Crystal & System & Method & Result \\
\hline
gas-phase ligand-exchange reaction ZrH2Cl2 + AlH3 → ZrH3Cl + AlH2Cl & - & ωB97X-D3(BJ) & distance between the Zr and Cl atoms of the reacting bond in the first reactant 2.32 angstrom; Mayer bond order of the first reactant's reacting zirconium–chlorine bond 1.11; q_Hirshfeld(Zr) in the first reactant 0.67 e; bond distance d(Al–H) (reactant 2, reacting bond) 1.59 angstrom; BO_Mayer(Al–H) of the reacting bond in reactant 2 0.95; Hirshfeld atomic charge q(Al) in the second reactant 0.49 e \\
the reactant complex of the gas-phase protolysis ZrCl4 + CH3CH2OH → Zr(CH3CH2O)Cl3 + HCl & singlet & ωB97X-D3(BJ) & zirconium–chlorine distance for the bond that the reaction cleaves 2.37 angstrom; Mayer bond order of the Zr–Cl bond broken in the reaction 0.97; hydrogen–oxygen distance for the bond that the reaction cleaves 0.97 angstrom; Mayer bond order of the H–O bond broken in the reaction 0.94; zirconium–oxygen distance for the bond that the reaction forms 2.30 angstrom; zirconium-oxygen bond order from Mayer analysis for the bond that the reaction forms 0.29 \\